## ZrGeTe₃Se (Pnma)
r2SCAN+rVV10 results
lightest in-plane hole effective mass: 0.33 m_0
hole mass anisotropy ratio m*_max/m*_min in the layer plane: 1.8